compound, symmetry, case, theory, remark, result
Ti2CeSi2Sb, "P4mm, no. 99", -, PBEsol, doubtful: it includes the strain energy of another functional's geometry, formation energy -0.42 eV/atom
CuRh, "Pmma, no. 51", +2.4% strain applied along the [010] axis, MACE-MPA-0 (machine-learned potential), -, strain energy Es 3.404 meV per atom; axial stress under uniaxial loading (tensile positive) 3.200 GPa